CoCuAl2 (Cmme) (-1.5% biaxial strain in the (001) plane) was studied in PBE, where its theoretical band-gap energy equals 0.0 eV.
Mo2Se3Te (P3m1) (ε_biax = -3% in the (0001) plane) was studied in PBE+D3(BJ), where its atomic volume equals 20 Å³ per atom.
Within GFN1-xTB (tight binding), WS3 (P4/nmm) (remark: doubtful: it relaxed to a cell whose proportions differ from the given one's by over 8%) is found to have an atomic volume of 27 Å³ per atom.
Within PBEsol, Ru2PdNiSi4 (Pm) is found to have an enthalpy of formation of -0.6 eV atom⁻¹.